Simulation summary

r2SCAN with HSE06 band edges gives the Al self-interstitial (Al<sub>i</sub>) in CuAu-ordered Ga<sub>0.5</sub>Al<sub>0.5</sub>As in P-4m2 (in the growth that favours it most) (remark: further charges may be stable) a formation energy with Fermi level at valence band top (charge +1) of 1.58 eV. r2SCAN gives Ca<sub>2</sub>Ir<sub>2</sub>Sn in C2/c a field gradient Vzz (Ir) of -14.5 ×10²¹ V/m² and a field gradient's asymmetry (Ir) of 0.69.